DFT results

DFT-r2SCAN gives B substitution for Si at the (110) TB in MnP-type NiSi (substituting for Si 3.3 Å from the boundary plane, one solute atom per 0.68 nm²) (remark: not checked against measurements) a segregation energy from a substitutional site in bulk NiSi (negative if bound) of -0.04 eV.